We ran SevenNet-0 (machine-learned potential) on Ga3Ge2PtSc2Y (space group Amm2) (remark: without LO-TO splitting) and found that its highest phonon wavenumber at q = 0 (without LO–TO splitting) is 178 cm^-1.
When La2PtPd2 (space group Immm) is calculated with MACE-MPA-0 (machine-learned potential) (remark: without LO-TO splitting), the highest phonon wavenumber at q = 0 (without LO–TO splitting) is 152 cm^-1.